Computed values

formula	space group	method	magnetic moment per atom [μ_B/atom]
Ti12Al3Si	Pmmm	r²SCAN	0.1
NH4VP2O7	P2_1/c	r²SCAN+U	0.1
Fe2Pd6B	Fm-3m	r²SCAN	0.0
ZrTiAuIn	P4mm	r²SCAN	0.2
Sr3V5O12	I41/acd	r²SCAN+U	0.3
CsRbNpBr6	P-31c	r²SCAN+U	0.3
K4NpO2(SO4)2Cl	P2/c	r²SCAN	0.1
TaMoCo6	Pmm2	r²SCAN	0.0
FeAu2InO6	C2/c	r²SCAN+U	0.0
La4RhGa	C2/c	r²SCAN	0.0
RbTlCuCl4	P21/m	r²SCAN+U+rVV10	0.0
Ti4VN4	I4/m	r²SCAN	0.2